Q: What does HSE06-D3(BJ)//r2SCAN+rVV10 give for the reaction O-SiH2(OH)* + H2O → O-SiH(OH)2* + H2 (co-reactant's ligand exchange; following O-H* + SiH2(NEt2)2 → O-SiH2(NEt2)* + HNEt2 and then O-SiH2(NEt2)* + H2O → O-SiH2(OH)* + HNEt2; the grafted Si is bonded to one O of the surface) on α-cristobalite SiO₂(101) surface with 4.9 single silanol groups/nm² (1.63 nm² cell) (remark: r2SCAN+rVV10 missed its lab check on barriers; a higher saddle may lie on the way)?
A: The activation barrier (from the adsorbed state) is 1.55 eV, the transition-state energy (relative to the separated reactants) is 0.79 eV and the reverse barrier (from the adsorbed products) is 2.01 eV.

Task: estimate the HSE06-D3(BJ)//r2SCAN+rVV10 result for the etch step (*Ge)2(*GeH)Ge(SH) + HF(g) + H2O(g) → (*Ge)(*GeH)GeF(SH) + *GeH + H2O(g) (HF breaking the Ge-Ge back bond, with H2O as the proton's relay) on SH,H-co-terminated Ge(100)-(2×1), one SH and one H per dimer, with same-side placement of every SH in the row (at a site where one Ge atom starts bonded to S at 2.26, Ge at 2.45, Ge at 2.46, Ge at 2.50 Å, 1.28 nm² cell) (remark: r2SCAN+rVV10 missed its lab check on barriers).
Answer: activation barrier (from the adsorbed state) 2.22 eV, transition-state energy (relative to the separated reactants) 1.20 eV and reverse barrier (from the adsorbed products) 1.05 eV